At the DFT (PBEsol) level, the palladium nickel aluminum phosphide PdNi4AlP (#123) shows a phonon-limited resistivity at 300 K of 12.0 μΩ cm.

According to MACE-MPA-0 (machine-learned potential), Cu2HgGeS2Te2 (Fmm2) has a formation energy of -0.19 eV/atom.

At the r2SCAN meta-GGA level, intermetallic PtCu3 (#221) (+1.2% biaxial strain parallel to (001)) (remark: without LO-TO splitting) shows a highest zone-center phonon frequency of 233 cm-1.

At the HSE06 hybrid DFT level, ZnSnPAs (I212121) shows a theoretical band gap of 1.15 eV.

According to HSEsol, AgSeO3 (#11) has an elastic Debye temperature of 361.3 K.

According to DFT (PBEsol), intermetallic La2CoSn (#160) (-0.8% biaxial strain parallel to (11-20)) has a volume of 23.7 Å³/atom.

At the DFT (PBEsol) level, Ta2VRh (P4/mmm) shows a phonon-limited resistivity at 300 K of 32.0 μΩ cm.

At the PET-OMat-S (machine-learned potential) level, InAl4AsPSb3 (Cm) shows a longitudinal speed of sound in a polycrystal of 4.716 km/s, a transverse speed of sound in a polycrystal of 2.653 km/s and an elastic Debye temperature of 290.6 K.

At the HISS level, TiOs2Sn (Fm-3m) shows a volume of 15.2 Å³/atom.

According to PBEsol+D3(BJ), gray Se (-3% biaxial strain parallel to (10-10)) (remark: doubtful: the gap is so narrow that the bands may be crossed or inverted) has a theoretical band gap of 0.05 eV. Experimentally, unstrained Se (P3121) has a band gap of 1.8 eV (0 K).

At the DD-PBE0+SOC level, the lithium gold sulfide LiAuS (#67) shows a theoretical band gap of 2.14 eV.

At the DFT (PBEsol) level, BaSeO4 (I41/amd) shows a theoretical band gap of 3.86 eV.